Simulation summary

formula & space group & system & method & remark & E_form [eV atom⁻¹] & measured \\
\hline
Sr2ScO3I & P4/nmm & - & r2SCAN+rVV10 & - & -3.2 & - \\
Ta2V0.5Co0.5O6 & P4_2/mnm, No. 136 & random alloy & r2SCAN+U & - & -2.9 & - \\
Ni3Ge0.75Fe0.25 & Pm-3m & random alloy & r²SCAN & - & -0.2 & - \\
Sr2Mg0.75Ca0.25WO6 & I4/m & random alloy & r²SCAN & The cell didn't keep the structure that is given, since the atoms of one kind of site moved 0.30 Å together, so its values are those of a distorted form & -3.0 & - \\
RuxNi1−xSi (x = 0.75) & P2_13, No. 198 & random alloy & r²SCAN & Its Ni was calculated without spin, though such an ion may have a moment. In our three tests the state with spin was the lower, so these values may be a wrong state's & -0.6 & - \\
tetragonal MoO2 & - & - & r2SCAN+U & - & -2.1 & formation enthalpy -130 kcal/mol (tetragonal, TiO2 type, 298 K) \\
GaN1−xSbx (x = 0.021) & P6_3mc, No. 186 & random alloy & r²SCAN & - & -0.6 & - \\
Sc8CN3 & R-3m & - & r²SCAN & - & -1.2 & - \\
C15 HfNi2 & Fd-3m, No. 227 & - & r²SCAN & - & -0.5 & - \\
NbCoRuRh & Pmmm, No. 47 & - & r²SCAN & - & -0.3 & - \\
TiPt2.25Ir0.75 & Pm-3m, No. 221 & random alloy & r²SCAN & - & -0.9 & - \\
Nb0.75Mo2.25B2 & P4/mbm, No. 127 & random alloy & r²SCAN & - & -0.5 & - \\
BaSrZnGa & R3m, No. 160 & - & r2SCAN+rVV10 & - & -0.3 & - \\
Ba2ZnB6O12 & P-1 & - & r²SCAN & - & -2.7 & - \\
GdNixFe1−xO3 (x = 0.75) & Pnma, No. 62 & random alloy & r2SCAN+U & - & -2.5 & - \\
CaGa2O4 & Pna2_1, No. 33 & - & r²SCAN & - & -2.5 & - \\
ZnxMg1−xGeO3 (x = 0.75) & R-3, No. 148 & random alloy & r²SCAN & - & -1.9 & - \\
AlSbSe4 & C2/m & - & r2SCAN+rVV10 & - & -0.5 & - \\
Zr0.233Y0.767N & Fm-3m & random alloy & r²SCAN & - & -2.0 & - \\
Y0.25La0.75B4 & P4/mbm & random alloy & r²SCAN & - & -0.6 & - \\
SnNb2O6 & C2/c, No. 15 & - & r²SCAN & - & -2.6 & - \\
LaVxCr1−xO3 (x = 0.5) & P2_1/c, No. 14 & random alloy & r2SCAN+U & - & -3.2 & - \\
Ga0.967B0.033P & P63mc & random alloy & r²SCAN & - & -0.5 & - \\
Ti3AuH3 & Pm-3n, No. 223 & - & r²SCAN & - & -0.5 & - \\
CuCdAlS3 & Cm, No. 8 & - & r²SCAN & - & -0.9 & - \\
K2MoOCl5 & Pnma & - & r2SCAN+rVV10 & - & -1.9 & - \\
Ti8CN4 & R-3m, No. 166 & - & r²SCAN & - & -1.5 & - \\
Mg2.625Sn0.375N2 & Ia-3, No. 206 & random alloy & r²SCAN & - & -0.7 & - \\
V0.75Fe0.25 & Im-3m & random alloy & r²SCAN & - & 0.0 & - \\
Li2PoBr6 & P-31m, No. 162 & - & r2SCAN+rVV10 & - & -1.1 & - \\
HfZr5N6 & C2/m, No. 12 & - & r²SCAN & - & -1.9 & - \\
Ba4Ga2O7 & P2_1/c, No. 14 & - & r²SCAN & - & -2.7 & - \\